Within r2SCAN+rVV10, molybdenum nitride trichloride (MoNCl₃) [#2] is found to have a net moment of 0.00 μB per atom.

ordered SrZr₀.₅Ti₀.₅O₃ [#87] was studied in PBE, where its net moment equals 0.00 μB per atom.

Within r²SCAN, KV(SO₄)₂ [#148] is found to have a net moment of 0.17 μB per atom.

TaSCl [#160] was studied in PBE, where its net moment equals 0.00 μB per atom.